Compound  System  Method  Remark  Mean O 1s binding energy shift in the initial-state approximation, relative to the same atoms without the defect [eV]
low-density a-InGaZnO<sub>4</sub> (ρ = 4.75 g/cm³)  10 O atoms (those within 4 Å of the defect) at interstitial H (charge -1; as H on metal; nearest metals Ga at 1.6 Å, Zn at 2.1 Å, Ga at 3.2 Å, Zn at 3.4 Å and In at 3.7 Å)  r2SCAN  not checked against measurements; a learned potential made the glass; usually not the lowest form at this charge; without the cell's charged background, about 0.2 eV higher per unit of positive charge  -0.14